Within HSE, a Zn atom occupying a B lattice site in cubic boron phosphide (remark: this charge state isn't settled) is found to have a shortest Zn–P separation, defect charge +1 of 2.15 Å and a displacement of Zn from the lattice site in charge state +1 of 0.06 Å.